Computed values

formula  symmetry  case  method  remark  result
amorphous indium-zinc oxide (2:1 In:Zn)  -  Zn atom (bonded to 4 O; 3.57 Å from the defect) at interstitial H (charge -1; as a hydroxyl; nearest metals Zn at 2.4 Å, Zn at 2.5 Å, Zn at 2.5 Å, Zn at 2.6 Å and In at 3.0 Å)  LAK on r2SCAN geometries  such values missed their lab check; a learned potential made the glass; it may ionize in a larger cell; metals trap two of the electrons, and in HSE06 such forms are almost never as stable as charge +1  quadrupole coupling C_Q of ⁶⁷Zn 22.9 MHz
COOH* splitting into CO* and OH* on the (110) facet of D0₂₃-ZrAl₃, Al-terminated  -  -  RPBE//rev-vdW-DF2  -  activation barrier from the adsorbed reactant 1.05 eV
ruthenium aluminide (RuAl)  No. 221  vacancy-assisted rhodium migration, replacing ruthenium, with a ruthenium-site vacancy as its partner  r2SCAN  not checked against measurements  solute-vacancy binding energy (positive if they attract) 0.06 eV
SrNbO₃(001)/wz-GaN(0001)/SrNbO₃(001) heterostructure in short circuit with SrO electrode termination at both interfaces  -  t = 8 cation planes, SrNbO₃ (Pm-3m perovskite) strained to film, abrupt, single-domain  PBEsol with a finer k-mesh on r2SCAN+rVV10 geometries  the same calculation in r2SCAN+rVV10 missed its lab check; an electrode reconstructed; carriers spilled into the film in r2SCAN+rVV10, so barriers and fields reflect a pinned band edge, not the interface; includes any change in the interface's bonding  change in the electron barrier on polarization switching (pointing away from the electrode minus toward it) 2.55 eV
hydroxylated rutile SnO2(110), with 4.7 terminal OH and 4.7 bridging OH per nm²  -  reaction O-Sn(iPr)(NMe2)2* + H2O → O-Sn(iPr)(NMe2)(OH)* + HNMe2 (co-reactant's ligand exchange; following O-H* + Sn(iPr)(NMe2)3 → O-Sn(iPr)(NMe2)2* + HNMe2; the grafted Sn is bonded to one O of the surface), 1.29 nm² cell  RPBE//r2SCAN+rVV10  not checked against measurements; sensitive to the slab's thickness  adsorption energy before reaction (negative if bound) -0.26 eV
Ge dangling bond (backed by three Si) with N in place of the Ge near the interface of SiO2 on relaxed Si0.75Ge0.25(001)  -  0.6 Å from interface 2 on the Si₀.₇₅Ge₀.₂₅ side  TASK  one site in one model; one charge is only metastable; the same calculation in HSE06 missed its lab check  transition level above valence band of Si0.75Ge0.25 (0/-1) 1.19 eV; transition level above valence band of Si0.75Ge0.25 (0/-2) 1.14 eV; transition level above valence band of Si0.75Ge0.25 (-1/-2) 1.09 eV
quartz (silica)  No. 154  aluminum-on-silicon substitution neighboring an interstitial potassium atom, charge 0, atom: K with 8 O at 2.38 to 3.01 Å, 1 Al at 2.94 Å and 1 Si at 2.97 Å, part of the defect  r2SCAN ΔSCF  such values missed their lab check, which had only other elements  core-level K 2p binding-energy shift (relative to interstitial K at charge +1) -1.06 eV; initial-state part of the K 2p shift (relative to interstitial K at charge +1) -1.05 eV; final-state (screening) part of the K 2p shift (relative to interstitial K at charge +1) -0.01 eV
β-Si₃N₄(0001) (NH₂: 6.0 nm⁻², NH: 6.0 nm⁻²)  -  band of the N-H stretch of weakly hydrogen-bonded NH bonded to two Si (3 modes per cell) at the reacting site before the step N-H* + HfCl4 → N-HfCl3* + HCl, A_cell = 1.5 nm²  rev-vdW-DF2  -  mean length of the stretching bonds 1.032 Å
reaction Co(Me-amd)2* → Co(CH3NC(CH3)NCH2)(Me-amd)* + H* on Co/Si-terminated CoSi(100) precovered with 3.8 I per nm²  -  1.56 nm² cell, Me-amd: N,N'-dimethylacetamidinate  rev-vdW-DF2  this method missed its lab check on clean surfaces' barriers; the barrier may be far too high, as the path may not begin at the reactant's lowest pose; the search may have missed a lower arrangement of the layer; the clean surface was searched harder than the layer; it binds differently on the clean surface  energy of the transition state less that on the clean surface, both relative to the gas 1.39 eV
gaseous Zr(C11H23N2)(C5Me5)Cl2 (C11H23N2 has SMILES CCN=C([N-]C(C)(C)C)C(C)(C)C)  -  from the crystal with space group P21/c, 8 formula units per primitive cell, an ordered model of a disordered crystal  rev-vdW-DF2  -  dipole moment 4.73 D; mean Zr-Cl bond length 2.428 Å; mean Zr-N bond length 2.256 Å; mean Zr-C bond length 2.557 Å
titanium disilicide (TiSi₂)  No. 70  exact stoichiometry, cell axes in order of increasing length a, b, c  r2SCAN + transition-state theory with r2SCAN vibrations  this method missed its lab check on diffusion in compounds; leaves out a mechanism that could be faster; a lower path may exist  prefactor of the net-transport (not tracer) diffusivity of Ti (along a) 2 cm²/s
atomic Cl adsorbed on Si-terminated tetragonal MoSi2(112) precovered with 14.5 F per nm²  -  1.24 nm² cell  r2SCAN+rVV10//rev-vdW-DF2  the same calculation in rev-vdW-DF2 missed its lab check on clean surfaces; the surface itself rearranges; the layer rearranges into a higher form than its reference, and a lower one may exist; the layer has a lower arrangement that the search missed; may include a further rebuilding of the surface  adsorption energy (negative if bound) -3.25 eV; change in adsorption energy from the clean surface (positive if weaker) 0.62 eV